{"formula": "ordered SrTe₀.₂Se₀.₈", "sg": "#87", "case": "at T = 300 K", "xc": "r²SCAN+rVV10", "median mean free path (MFP) of heat-conducting phonons [nm]": 34, "κ-weighted median phonon speed [km/s]": 2.1, "τ_median of heat-conducting phonons [ps]": 16}